With rev-vdW-DF2//r2SCAN+rVV10, we obtain for the etch step (*O)2TiF2 + HF(g) → (*O)TiF3 + *OH (HF breaking the Ti-O back bond; once the site has reacted with 1 HF; Ti in place of the reacting Si atom; the site also has a dative bond to *OH) on α-cristobalite SiO₂(101) surface with 4.9 single silanols/nm² (1.63 nm² supercell) (remark: r2SCAN+rVV10 missed its lab check on barriers) a ΔE‡ relative to the adsorbed reactants of 0.58 eV, a barrier height relative to the separated reactants of -0.09 eV and a reverse activation energy from an intermediate of 0.28 eV.